Simulation summary

1. Cu2Au6Ge [C2/m]: r²SCAN mean Bader charge (Cu) 0.37 e, mean Bader charge (Au) -0.21 e, mean Bader charge (Ge) 0.53 e
2. LaYAlSi [No. 38]: r²SCAN nearest neighbours (Al–Si) 2.55 Å, nearest neighbours (Y–Si) 3.11 Å, nearest neighbours (La–Al) 3.16 Å
3. K₄CdAs₂ [No. 166]: HSE calculated least direct gap 1.38 eV, calculated band gap with spin-orbit coupling 1.28 eV
4. C₁₆H₁₂N₂O [No. 1]: r2SCAN+rVV10 bulk over shear modulus 2.98, longitudinal sound speed 3.41 km/s, transverse sound speed 1.64 km/s, mean sound speed 1.85 km/s, Debye temperature 253 K, minimum lattice thermal conductivity 0.79 W/(m K)